Al3InSb4 in P-43m, #215 / r2SCAN / V/N: 30.8 A^3/atom